Task: estimate the r2SCAN meta-GGA result for the ($\mathrm{C_{As}}$ + $\mathrm{C_{As}}$) complex in cubic boron arsenide (F$\bar{4}$3m) (charge 0, Cs symmetry, local vibrational mode: the 6th highest of 12 found about its light atoms, in a phonon gap) (remark: its lab check passed, but had no case like this; the structure may be metastable in r2SCAN; a nearby empty level may soften the modes too much; further local modes may be missing).
Answer: harmonic wavenumber 475 cm-1, harmonic wavenumber (¹³C in place of ¹²C at both of the defect's C) 472 cm-1 and harmonic wavenumber (¹⁰B in place of ¹¹B at a B 1.59 Å from the defect's C) 485 cm-1

Task: estimate the PW6B95-D3(BJ)//ωB97X-D3(BJ) result for the reaction of Si(CH$_3$)$_2$(N(CH$_3$)$_2$)(NH$_2$) with NH$_3$ in the gas phase to give Si(CH$_3$)(N(CH$_3$)$_2$)(NH$_2$)$_2$ and CH$_4$.
Answer: reaction enthalpy at 298 K -70.5 kJ/mol

Q: What does TASK give for an O vacancy with added H and F near the interface of monoclinic HfO2(001) on amorphous SiO2 (0.2 Å into the monoclinic HfO2 from interface 1) (remark: one site in one model; the same calculation in HSE06 missed its lab check)?
A: The transition level above valence band of monoclinic HfO2 (0/-2) is 5.02 eV.

Task: estimate the rev-vdW-DF2 result for adsorbed SiH$_4$ on Mo(110) with preadsorbed I at 6.2 atoms/nm² (1.12 nm² cell) (remark: this method missed its lab check on clean surfaces; the layer rearranges into a higher form than its reference, and a lower one may exist; it may split as it lands).
Answer: adsorption energy (negative if bound) -0.37 eV

Task: estimate the optB88-vdW//rev-vdW-DF2 result for C2H4 adsorbed on Si-terminated PtSi(011) (axes b < a < c) precovered with 15.8 Si per nm² (1.58 nm² cell) (remark: the same calculation in rev-vdW-DF2 missed its lab check on clean surfaces; the surface itself rearranges; the layer rearranges into a higher form than its reference, and a lower one may exist; the search may have missed a lower arrangement of the layer).
Answer: adsorption energy (negative if bound) -1.91 eV and change in adsorption energy from the clean surface (positive if weaker) -0.15 eV

Q: What does HSE06 hybrid DFT give for the ($\mathrm{As_{Ge}}$ + $\mathrm{N_{O}}$) complex in rutile germanium oxide (P4$_2$/mnm) (in its lowest form at each charge) (remark: the supercell may bias an open shell's anisotropy; not checked against measurements)?
A: The lowest principal value of the elastic dipole (positive if it expands the crystal) (charge +1, Fermi level at the valence band top) is -2.0 eV, the middle principal value of the elastic dipole (positive if it expands the crystal) (charge +1, Fermi level at the valence band top) is 1.7 eV and the highest principal value of the elastic dipole (positive if it expands the crystal) (charge +1, Fermi level at the valence band top) is 5.4 eV.

Q: What does PBEsol ΔSCF on r²SCAN+rVV10 geometries give for a Cr atom (bonded to 6 C, and to 3 Ru of the surface) of intact adsorbed Cr(CO)6 on adsorbate-free Ru(0001) (coverage 0.99 per nm²) (remark: its lab check passed, but had no case like this; its calibration, in a metal, may not carry over; at best metastable, as a reacted form is lower; less sure for a transition metal in a compound)?
A: The core-level Cr 2p3/2 binding energy (from the Fermi level, calibrated to one measured line) is 574.33 eV.

Task: estimate the DD-PBE0 on HSE06 geometries result for the ($\mathrm{La_{Zr}}$ + $\mathrm{Nb_{Zr}}$) complex in monoclinic zirconium oxide (P2$_1$/c) (charge +1, spin 1/2, about C1 symmetry, nucleus: Zr with 7 O at 2.03 to 2.32 Å, 2.23 Å from the atom with the most spin) (remark: a lower, rearranged state exists; the isotropic part lacks core polarization).
Answer: axial ⁹¹Zr hyperfine coupling b (A∥ = a + 2b) -3.36 MHz

Task: estimate the r²SCAN+rVV10 result for a $\mathrm{Ti_{i}}$ center in stibnite antimony(III) sulfide (remark: the spin is unsure; a lower state may be missing; this charge state isn't settled).
Answer: local moment on the Ti atom (charge +3, in its PAW sphere) 0.80 μB and local moment on the Ti atom (charge -3, in its PAW sphere) 0.72 μB

Q: What does HSE06 ΔSCF on r²SCAN+rVV10 geometries give for a surface N atom (bonded to 2 Si, and to Al of the adsorbate; 0.2 Å below the adsorbate-free surface's top heavy atom) beside intact adsorbed AlEt3 on bare (0001)-oriented β-Si$_3$N$_4$ surface (coverage 0.67 per nm²) (remark: its lab check passed, but had no case like this; the surface is metastable, as it has a lower form; at best metastable, as a reacted form is lower)?
A: The core-level N 1s binding energy (from the vacuum level of the adsorbate-free surface, calibrated to one measured line) is 403.02 eV and the core-level N 1s binding-energy shift (relative to the substrate's own line) is 0.36 eV.

Q: What does r²SCAN+rVV10 give for one triplet O2 molecule in HfAl$_2$O$_5$ in non-crystalline form (at one cell's lowest site, centred 0.89 Å from the nearest atom of the undisturbed glass, closest contact O to Hf 2.43 Å) (remark: not checked against measurements; a learned potential made the glass; bonds of the glass change; the search can miss sites where the gas takes an electron or reacts)?
A: The solution energy (from the free gas, negative if bound) is 0.61 eV and the zero-point correction to the solution energy is 0.05 eV.

Q: What does HSE06 on r²SCAN geometries give for an In atom (bonded to 6 O; 3.40 Å from the defect) at interstitial H (charge -1; as H on metal; nearest metals Ga at 1.6 Å, In at 2.0 Å, In at 3.1 Å, In at 3.3 Å and In at 3.4 Å) in a-InGaZnO (In:Ga:Zn = 4:1:1) (remark: such values missed their lab check, which had only other elements; a learned potential made the glass; usually not the lowest form at this charge; includes a lasting rearrangement of the glass)?
A: The quadrupole coupling C_Q of ¹¹⁵In is -358 MHz.

Q: What does PBEsol on HSE06 geometries give for an O vacancy with added H (charge +1; 0.4 Å into the orthorhombic Hf0.5Zr0.5O2 from the interface; nearest its centre are H at 0.0 Å, Hf at 2.0 Å and Zr at 2.0 Å) in a stack of orthorhombic Hf$_{0.5}$Zr$_{0.5}$O$_2$(100) film on an amorphous SiO$_2$ substrate (remark: atoms' shifts narrowly missed their lab check; one small model of the interface; the alloy is an ordered stand-in; includes a wider rearrangement of the stack)?
A: The initial-state O 1s binding-energy shift caused by the defect (one atom 3.6 Å from the defect's centre, the lower in value of 2 sorts there) is 0.02 eV, the initial-state O 1s binding-energy shift caused by the defect (one atom 3.6 Å from the defect's centre, the higher in value of 2 sorts there) is 0.16 eV and the initial-state Si 2p binding-energy shift caused by the defect (one atom 3.6 Å from the defect's centre) is 0.24 eV.

Task: estimate the HSE06 ΔSCF on r²SCAN+rVV10 geometries result for a C atom (in C4H8O; bonded to 2 H and 2 C; one of 2 alike) of reacted butanal (inserted into a surface Si-Si bond) on dimerized Si(100) (2×1) with a monolayer of Cl, one on each dimer atom (coverage 0.85 per nm²) (remark: not checked against measurements; other products may be lower).
Answer: core-level C 1s binding-energy shift (relative to C bonded to 2 H and 2 C in gaseous butanal, a mean over 2 such atoms) -1.27 eV

Task: estimate the r²SCAN+rVV10 on rescaled rev-vdW-DF2 geometries result for the Ru_Al defect in the topmost plane of the Al-terminated (100) surface of NiAl (remark: the same calculation in rev-vdW-DF2 missed its lab check on pure metals).
Answer: segregation energy (from the like site 5.7 Å deep, negative if this site is favored) -1.27 eV

Q: What does HSE06-D3(BJ)//r²SCAN+rVV10 give for the ligand transfer F* + Hacac → acac* + HF, which hands acac to a top Li atom (originally bonded to 5 F) on (100)-oriented LiF surface (1.18 nm² cell) (remark: r2SCAN+rVV10 missed its lab check on barriers; a higher saddle may lie on the way; a lower path may exist; other bonds change too; the barrier may be largely the molecule's release from another site; the saddle may be that of another motion)?
A: The reverse barrier (from the adsorbed products) is 0.30 eV.